zircon-type hafnium(IV) silicate (+2% (100) biaxial strain, out-of-plane dimension fixed) was studied in HSE06+BSE (remark: doubtful: the k-points may have missed a band edge, or a crossing of bands), where its lowest direct exciton binding energy equals 1.025 eV. Mg2SnSiO6 (space group R3) was studied in GGA-PBEsol, where its heat of formation equals -2.50 eV/atom. Within HSE, Na3O4F (space group #139) is found to have a heat of formation of -0.98 eV/atom. AsSeCl (space group C2/m) (at 2 GPa) was studied in PET-MAD-S 1.6+D3(BJ) (machine-learned potential), where its lowest zone-center optical phonon frequency (negative if imaginary) equals 62.80 cm-1. Within HSE, SnGe5Si2 (space group #35) (+4.5% (001) biaxial strain, out-of-plane dimension fixed) is found to have a total energy per atom referenced to zero strain of 45.79 meV per atom and a mean in-plane stress σ∥ (positive = tensile) of 6.220 GPa. Within GAM, GaZnMg (space group #216) is found to have an elastic stiffness c44 of 21.67 GPa, a Drude plasma energy ħω_p averaged over directions of 7.178 eV, a ⟨ρλ⟩ (orientational average) of 10.52 10⁻¹⁶ Ω m², a Poisson's ratio νH in the Hill approximation of 0.313, a longitudinal sound speed in the polycrystalline material of 3.734 km/s and a polycrystalline transverse sound velocity of 1.948 km/s. Within r2SCAN+D3(BJ)-ATM, In4Bi3SbS12 (space group Pm) (remark: doubtful) is found to have a hole effective mass (harmonic mean over directions) of 1.260 m0. molybdenum monocarbide (space group #63) (pressure: 8 GPa) was studied in LDA, where its average volume per atom equals 10.1 Å³ per atom. Cd2MgS3 (space group #156) (+3.6% (0001) biaxial strain, out-of-plane dimension fixed) was studied in GGA-PBEsol, where its hole effective mass (harmonic mean over directions) equals 0.460 m0 and its mean in-plane stress σ∥ (positive = tensile) equals 4.333 GPa. CsNCO (space group R3m) was studied in SevenNet-0 (machine-learned potential), where its heat of formation equals -1.06 eV/atom. Al3NiAu2Ti2Hf (space group #38) was studied in HSE, where its average volume per atom equals 16.3 Å³ per atom. Within LDA, NiFeP (space group #129) is found to have a computed E_gap of 0.00 eV. copper(II) metasilicate (space group #51) (+1% (001) biaxial strain, out-of-plane dimension fixed) was studied in r2SCAN-L (remark: not the ground state), where its maximum site-projected spin moment equals 0.668 μB. Within GGA-PBEsol, ScY3S4 (space group #221) is found to have a heat of formation of -2.10 eV/atom. Within mBJ, In2Cd2O5 (space group #160) (keeping the Zn2In2O5 lattice) is found to have a computed E_gap of 2.23 eV. nickel monogermanide (space group #129) (-1.5% equibiaxial strain in (110)) was studied in HISS, where its electronic density of states near the Fermi level (within about 0.2 eV) equals 0.210 states/eV per atom, its average vF equals 8.676 10⁵ m/s, its total energy per atom referenced to zero strain equals 7.341 meV per atom and its mean in-plane stress σ∥ (positive = tensile) equals -6.590 GPa.